formula & space group & case & theory & remark & result \\
\hline
S2Ti(0001) surface & P6_3/mmc, hexagonal & S-terminated, with Ti beneath, from the bulk band edges & hybrid DFT (HSE06) & - & electron affinity 5.69 eV \\
Sr2MgWO6 & I4/m & Nd on Sr's site & hybrid DFT (HSE06) & further charges may be stable; 4f levels left out & transition level above valence band (+1/0) 3.95 eV; transition level below conduction band (+1/0) 0.50 eV \\
CsGaSe3 & P2_1/c, monoclinic & Ga vacancy (V_Ga), in the growth that favours it most & r2SCAN+rVV10 with HSE06 band edges & further charges may be stable & formation energy with Fermi level in mid gap 0.76 eV \\
CaHgI4 & P2/m, monoclinic & - & r2SCAN+rVV10 & - & volume 38.2 Å³ per atom \\
beta-TaON & P21/c & (001) surface, ending in N over O, from the bulk band edges & DFT (r2SCAN) & - & ionization potential 7.33 eV \\
In2OY4(103) surface & I4/mmm, tetragonal & terminated by half a plane of Y, with In beneath & DFT (r2SCAN) & - & work function 2.67 eV \\
MgO & Fm-3m & Al on Mg's site next to Ga on Mg's site & hybrid DFT (HSE06) & - & binding energy (positive if they attract) (Al_Mg(+1) + Ga_Mg(+1) → Al_Mg–Ga_Mg(+2)) -0.41 eV; binding energy (positive if they attract) (Al_Mg(+1) + Ga_Mg(-1) → Al_Mg–Ga_Mg(0)) 0.37 eV \\
BFeY2 & R3m, rhombohedral & - & r2SCAN+rVV10 & - & layer thickness between outermost nuclei 3.48 Å; layer strain when freed 1.6 %; layer spacing in the crystal 7.05 Å; shortest contact between layers 3.95 Å \\